Nb4Pd5 (I4/mmm), temperature: 1600 by PET-MAD, by classical dynamics → mean linear thermal expansion from 300 K to 1600 K in dynamics under a universal potential 12.5 10⁻⁶/K